First-principles data

crystal & symmetry & theory & remark & lowest ω_opt(Γ) (< 0 if imaginary) [cm-1] \\
\hline
Zn3Mg2SSe4 & Imm2, orthorhombic & PET-OMat-S (machine-learned potential) & - & 51.17 \\
Ca5Au4Ge & P4/mmm & PET-OMAD-S (machine-learned potential) & - & 33.40 \\
NbNi2Al3 & P4/mmm & PET-OMat-S (machine-learned potential) & - & 123.7 \\
CoNi2Cu & P4/mmm & EAM (force field) & - & 142.0 \\
RuTa5 & C2/m, monoclinic & MACE-MPA-0 (machine-learned potential) & - & 110.3 \\
Tl3Fr2I5 & C2/m, monoclinic & GGA-PBEsol & - & 17.12 \\
ZrSHCl & R3m, rhombohedral & PET-OMat-S+D3(BJ) (machine-learned potential) & - & 186.2 \\
Sc5YS6 & C2/m, monoclinic & PET-MAD-S 1.6 (machine-learned potential) & - & 113.0 \\
AlMn3Cr2 & P4/mmm, tetragonal & MACE-MPA-0 (machine-learned potential) & - & 121.6 \\
YSc2S3 & P-3m1 & SevenNet-0 (machine-learned potential) & - & 99.94 \\
Co3Fe2Ge & P-3m1, trigonal & GGA-PBEsol & - & 91.26 \\
MoW2Ta & F-43m, cubic & GGA-PBEsol & - & 172.0 \\
Sn3ScMg2 & Cmmm, orthorhombic & PET-OMat-S (machine-learned potential) & - & 76.13 \\
Sc2O2ClBr & Pmm2, orthorhombic & SevenNet-0+D3(BJ) (machine-learned potential) & - & 51.64 \\
In3Pd4Hf & I4/mmm, tetragonal & SevenNet-0 (machine-learned potential) & doubtful: it relaxed to a cell whose proportions differ from the given one's by over 8% & 44.51 \\
Cu2NiPd & R-3m, rhombohedral & SevenNet-l3i5 (machine-learned potential) & - & 70.47 \\